crystal, space group, theory, result
Sr2NiWO6, I4/m, mBJ, net moment 0.20 μB per atom
Fe3Mn13, "Amm2, orthorhombic", MACE-MPA-0 (machine-learned potential), volume 11.1 Å³ per atom